Ac2BiO3Br3 (C2/m) | r2SCAN with spin-orbit coupling | VBM spin splitting (r2SCAN) 0.000 meV | valence-band-edge Rashba constant calculated with r²SCAN 0.00 eV Å | CBM spin splitting (r2SCAN) 0.000 meV | α_R (CBM, r2SCAN) 0.00 eV Å | valley splitting energy at the top of the valence band with the r2SCAN meta-GGA 0.000 meV
Zr₃Rh₂IrBi₃ (Imm2) | r2SCAN with spin-orbit coupling | VBM spin splitting (r2SCAN) 0.000 meV | CBM spin splitting (r2SCAN) 4 meV | α_R (CBM, r2SCAN) 0.18 eV Å | r²SCAN single-axis weight of the spin polarisation at the bottom of the conduction band 98 % | overall weight of one spin axis in the CB-edge spin texture with the r2SCAN meta-GGA 98 %
BaB₄O₇ (C2) | r2SCAN with spin-orbit coupling | VBM spin splitting (r2SCAN) 13 meV | valence-band-edge Rashba constant calculated with r²SCAN 0.08 eV Å | uniaxial share of the spin texture around the valence band maximum, calculated with r2SCAN 87 % | r2SCAN overall share of valence-band-edge spins along a single axis 84 % | CBM spin splitting (r2SCAN) 38 meV
Cs₂PbSn (C2/c) | r2SCAN with spin-orbit coupling | VBM spin splitting (r2SCAN) 0.000 meV | valence-band-edge Rashba constant calculated with r²SCAN 0.00 eV Å | CBM spin splitting (r2SCAN) 0.000 meV | α_R (CBM, r2SCAN) 0.00 eV Å | valley splitting energy at the top of the valence band with the r2SCAN meta-GGA 0.000 meV
Li₃VO₄ (P6₃mc) | r2SCAN with spin-orbit coupling | VBM spin splitting (r2SCAN) 0.000 meV | valence-band-edge Rashba constant calculated with r²SCAN 0.00 eV Å | CBM spin splitting (r2SCAN) 0.000 meV | valley splitting energy at the top of the valence band with the r2SCAN meta-GGA 0.000 meV
Bi₃SbI₂Br₂ (Cm) | r2SCAN with spin-orbit coupling | VBM spin splitting (r2SCAN) 17 meV | valence-band-edge Rashba constant calculated with r²SCAN 0.77 eV Å | uniaxial share of the spin texture around the valence band maximum, calculated with r2SCAN 91 % | CBM spin splitting (r2SCAN) 40 meV | α_R (CBM, r2SCAN) 1.35 eV Å
RbNaPtAs₂ (Cmme) | r2SCAN with spin-orbit coupling | VBM spin splitting (r2SCAN) 0.000 meV | valence-band-edge Rashba constant calculated with r²SCAN 0.00 eV Å | CBM spin splitting (r2SCAN) 0.000 meV | α_R (CBM, r2SCAN) 0.00 eV Å | valley splitting energy at the top of the valence band with the r2SCAN meta-GGA 0.000 meV
TeOBr₂Cl₂ (P1) | r2SCAN with spin-orbit coupling | VBM spin splitting (r2SCAN) 80 meV | valence-band-edge Rashba constant calculated with r²SCAN 0.32 eV Å | uniaxial share of the spin texture around the valence band maximum, calculated with r2SCAN 99 % | r2SCAN overall share of valence-band-edge spins along a single axis 99 % | CBM spin splitting (r2SCAN) 110 meV
TlInThF₆ (P6̄) | r2SCAN with spin-orbit coupling | VBM spin splitting (r2SCAN) 0.000 meV | valence-band-edge Rashba constant calculated with r²SCAN 0.00 eV Å | CBM spin splitting (r2SCAN) 0.000 meV | α_R (CBM, r2SCAN) 0.01 eV Å | valley splitting energy at the top of the valence band with the r2SCAN meta-GGA 0.000 meV
Cs₂AgNbS₄ (I4̄) | r2SCAN with spin-orbit coupling | VBM spin splitting (r2SCAN) 17 meV | CBM spin splitting (r2SCAN) 1 meV | α_R (CBM, r2SCAN) 0.04 eV Å | valley splitting energy at the top of the valence band with the r2SCAN meta-GGA 17 meV
La₂SnSe₄ (I4̄2d) | r2SCAN with spin-orbit coupling | VBM spin splitting (r2SCAN) 17 meV | CBM spin splitting (r2SCAN) 3 meV | valley splitting energy at the top of the valence band with the r2SCAN meta-GGA 0.000 meV
Ca₂CuZn₂As₃ (P6₃/mmc) | r2SCAN with spin-orbit coupling | VBM spin splitting (r2SCAN) 0.000 meV | valence-band-edge Rashba constant calculated with r²SCAN 0.00 eV Å | CBM spin splitting (r2SCAN) 0.000 meV | α_R (CBM, r2SCAN) 0.00 eV Å | valley splitting energy at the top of the valence band with the r2SCAN meta-GGA 0.000 meV
Tl₂AgBSe₄ (P1̄) | r2SCAN with spin-orbit coupling | VBM spin splitting (r2SCAN) 0.000 meV | valence-band-edge Rashba constant calculated with r²SCAN 0.00 eV Å | CBM spin splitting (r2SCAN) 0.000 meV | α_R (CBM, r2SCAN) 0.00 eV Å | valley splitting energy at the top of the valence band with the r2SCAN meta-GGA 0.000 meV
double perovskite Cs2AgInBr6 (Fm-3m) | r2SCAN with spin-orbit coupling | VBM spin splitting (r2SCAN) 0.000 meV | valence-band-edge Rashba constant calculated with r²SCAN 0.00 eV Å | CBM spin splitting (r2SCAN) 0.000 meV | α_R (CBM, r2SCAN) 0.00 eV Å | valley splitting energy at the top of the valence band with the r2SCAN meta-GGA 0.000 meV
BiTeF (P6₃mc) | r2SCAN with spin-orbit coupling | VBM spin splitting (r2SCAN) 250 meV | CBM spin splitting (r2SCAN) 782 meV | valley splitting energy at the top of the valence band with the r2SCAN meta-GGA 0.000 meV
RbTlCl₂ (Fm3̄m) | r2SCAN with spin-orbit coupling | VBM spin splitting (r2SCAN) 0.000 meV | valence-band-edge Rashba constant calculated with r²SCAN 0.00 eV Å | CBM spin splitting (r2SCAN) 0.000 meV | α_R (CBM, r2SCAN) 0.00 eV Å | valley splitting energy at the top of the valence band with the r2SCAN meta-GGA 0.000 meV
TlAgCd₂S₄ (I4̄) | r2SCAN with spin-orbit coupling | VBM spin splitting (r2SCAN) 0.000 meV | valence-band-edge Rashba constant calculated with r²SCAN 0.06 eV Å | CBM spin splitting (r2SCAN) 0.000 meV | α_R (CBM, r2SCAN) 0.08 eV Å | r²SCAN single-axis weight of the spin polarisation at the bottom of the conduction band 50 %
NaAgSnSe₂ (Pmn2₁) | r2SCAN with spin-orbit coupling | VBM spin splitting (r2SCAN) 4 meV | CBM spin splitting (r2SCAN) 0.000 meV | α_R (CBM, r2SCAN) 0.05 eV Å | valley splitting energy at the top of the valence band with the r2SCAN meta-GGA 0.000 meV
Na₂PoI₆ (P3̄1m) | r2SCAN with spin-orbit coupling | VBM spin splitting (r2SCAN) 0.000 meV | valence-band-edge Rashba constant calculated with r²SCAN 0.00 eV Å | CBM spin splitting (r2SCAN) 0.000 meV | α_R (CBM, r2SCAN) 0.00 eV Å | valley splitting energy at the top of the valence band with the r2SCAN meta-GGA 0.000 meV
Rb₂PtAs₂ (Cmcm) | r2SCAN with spin-orbit coupling | VBM spin splitting (r2SCAN) 0.000 meV | valence-band-edge Rashba constant calculated with r²SCAN 0.00 eV Å | CBM spin splitting (r2SCAN) 0.000 meV | α_R (CBM, r2SCAN) 0.00 eV Å | valley splitting energy at the top of the valence band with the r2SCAN meta-GGA 0.000 meV
NbSiBr7Cl (C2/m) | r2SCAN with spin-orbit coupling | VBM spin splitting (r2SCAN) 0.000 meV | valence-band-edge Rashba constant calculated with r²SCAN 0.00 eV Å | CBM spin splitting (r2SCAN) 0.000 meV | α_R (CBM, r2SCAN) 0.00 eV Å | valley splitting energy at the top of the valence band with the r2SCAN meta-GGA 0.000 meV
RaPbBr₄ (R3̄m) | r2SCAN with spin-orbit coupling | VBM spin splitting (r2SCAN) 0.000 meV | valence-band-edge Rashba constant calculated with r²SCAN 0.00 eV Å | spin-orbit split-off energy Δ_SO of the conduction band in r2SCAN 1.42 eV | CBM spin splitting (r2SCAN) 0.000 meV | α_R (CBM, r2SCAN) 0.00 eV Å
TlAlO2 (Fd-3m) | r2SCAN with spin-orbit coupling | VBM spin splitting (r2SCAN) 0.000 meV | valence-band-edge Rashba constant calculated with r²SCAN 0.00 eV Å | CBM spin splitting (r2SCAN) 0.000 meV | α_R (CBM, r2SCAN) 0.00 eV Å | valley splitting energy at the top of the valence band with the r2SCAN meta-GGA 0.000 meV
Sr₂SiO₃(CO₃) (P2₁) | r2SCAN with spin-orbit coupling | VBM spin splitting (r2SCAN) 1 meV | CBM spin splitting (r2SCAN) 0.000 meV | α_R (CBM, r2SCAN) 0.00 eV Å | valley splitting energy at the top of the valence band with the r2SCAN meta-GGA 0.000 meV